Calculated properties

compound, space group, case, functional, remark, result
Ge-I, -, "substitutional silicon dopant adjacent to a substitutional sulfur dopant, at the measured lattice, charge +1, spin 1/2, about Cs symmetry, nucleus: Ge with 4 Ge at 2.44 to 2.45 Å, 6.09 Å from the atom with the most spin, mean of 2 alike", DD-PBE0 on HSE06 geometries, the isotropic part lacks core polarization, isotropic ⁷³Ge hyperfine coupling a -12.1 MHz; axial ⁷³Ge hyperfine coupling b (A∥ = a + 2b) -1.11 MHz
single B atom adsorbed on W(110), -, -, transition-state theory on RPBE with r2SCAN+rVV10's prefactor, the same calculation in r2SCAN+rVV10 missed its lab check on barriers, rate per path of hopping in the easiest direction (25 °C) 9.6e-07 s⁻¹; rate per path of hopping in the easiest direction (100 °C) 0.0061 s⁻¹; rate per path of hopping in the easiest direction (250 °C) 130 s⁻¹; rate per path of hopping in the easiest direction (400 °C) 33000 s⁻¹
wurtzite AlN, P63mc, "Ti on Al's site next to Zn on Al's site, charge -1, spin 1/2, about Cs symmetry, nucleus: Al with 4 N at 1.86 to 1.89 Å, 3.01 Å from the atom with the most spin, mean of 2 alike", hybrid DFT (HSE06), the isotropic part lacks core polarization, isotropic ²⁷Al hyperfine coupling a 13.8 MHz; axial ²⁷Al hyperfine coupling b (A∥ = a + 2b) 0.75 MHz
"In-Ga-Zn oxide (amorphous, 5:1:3 metal atomic ratio)", -, "O atom (bonded to 2 In and 1 Zn; to 3 In and 1 Zn without the defect; 3.44 Å from the defect) at an O vacancy (charge +2; the missing O was bonded to 3 In and 1 Zn; nearest metals Zn at 2.1 Å, In at 2.5 Å, In at 2.6 Å, In at 2.8 Å and Zn at 3.1 Å)", HSE06 on r2SCAN geometries, such values missed their lab check; a learned potential made the glass; includes a lasting rearrangement of the glass, quadrupole coupling C_Q of ¹⁷O 4.65 MHz
bond scission of adsorbed Ni(CO)2 that gives Ni(CO)* and CO* on the Al-terminated (10-11) surface of Ni2Al3, -, -, rev-vdW-DF2, this method missed its lab check, activation barrier from the adsorbed reactant 0.85 eV
single-atom F adsorbate on the Rh(100) facet, -, -, optB88-vdW//rev-vdW-DF2, the same calculation in rev-vdW-DF2 missed its lab check on binding energies, harmonic free energy of adsorption at 10 Pa (200 °C) -3.02 eV; harmonic free energy of adsorption at 10 Pa (300 °C) -2.81 eV; harmonic free energy of adsorption at 10 Pa (400 °C) -2.61 eV
wurtzite GaN, #186, "tungsten on the gallium site, charge +1, spin 1, about C3v symmetry, nucleus: W with 4 N at 1.98 to 2.03 Å, part of the defect and with the most spin", PBEsol on HSE06 geometries, "transition-metal guests' couplings missed their lab check; the orbital term is left out, and may be large; the isotropic part lacks core polarization", axial ¹⁸³W hyperfine coupling b (A∥ = a + 2b) 5.25 MHz
LaAlO3 in the amorphous state, -, "one N2 molecule, at one cell's lowest site, centred 1.9 Å from the nearest atom of the undisturbed glass, closest contact N to O 2.63 Å", PBE0-D3(BJ) on r2SCAN+rVV10 geometries, not checked against measurements; a learned potential made the glass; bonds of the glass change, "solution energy (from the free gas, negative if bound) 0.61 eV"
α-BeO, -, "interstitial hydrogen adjacent to fluorine on the oxygen site, charge 0, Cs symmetry, local vibrational mode: the highest of 3, an asymmetric Be-H-Be stretch", HSE06 at r2SCAN's lattice, "rough, as the stretch pulls hard on its neighbours", harmonic wavenumber 2439 cm-1
zircon-type HfSiO4, -, "copper on the hafnium site, net spin 3 μB at charge 0 and 2 μB at charge -1", hybrid DFT (HSE06), the same atoms are lower as another defect; the spin is unsure, transition level above valence band (0/-1) 0.92 eV; transition level below conduction band (0/-1) 6.32 eV
amorphous InZnO_x (In/Zn = 2/1), -, "In atom (bonded to 6 O; 3.66 Å from the defect) at interstitial H (charge -1; as a hydroxyl; nearest metals Zn at 2.5 Å, In at 2.5 Å, Zn at 2.5 Å, In at 2.9 Å and Zn at 3.1 Å)", HSE06 on r2SCAN geometries, "such values missed their lab check, which had only other elements; a learned potential made the glass; it may ionize in a larger cell; metals trap two of the electrons, and in HSE06 such forms are almost never as stable as charge +1", quadrupole coupling C_Q of ¹¹⁵In 189 MHz
layered hexagonal (held flat) AlN with Mg on 8.33% of the cation sites and Si on 8.33% of the cation sites, -, "clamped to the wurtzite phase's (0001) plane at -2% biaxial strain, one quasi-random Al40Mg4Si4N48 cell", r2SCAN+rVV10, -, mean Bader charge of Al 2.52 e; mean Bader charge of Mg 1.69 e; mean Bader charge of Si 3.19 e; mean Bader charge of N -2.51 e